DFT results

Formula  Space group  Method  Result
GeI2Pm2  #164  r2SCAN+rVV10  electron band mass 0.29 mₑ
Pd4B  C2/c  r²SCAN  mean Bader basin volume V_Bader of Pd 15.6 Å3; mean Bader basin volume V_Bader of B 5.6 Å3
Au6Mg2Sc  #15  r²SCAN  modulus of the magnesium nuclear quadrupole coupling e²Qq/h 1.52 MHz; highest nuclear quadrupole resonance frequency of magnesium 0.408 MHz
Sc5RuAu4  P4/mmm  r²SCAN  electric field gradient Vzz at Ru 5.56 ×10²¹ V/m²; η of the EFG at Ru 0.00; modulus of the ruthenium nuclear quadrupole coupling e²Qq/h 61.9 MHz; highest nuclear quadrupole resonance frequency of ruthenium 18.6 MHz